DFT results

| Crystal | Space group | Theory | Remark | Formation energy [eV per atom] |
|---|---|---|---|---|
| Ti2MoNi | Fm-3m, no. 225 | LAK | doubtful: it includes the strain energy of another functional's geometry | -0.22 |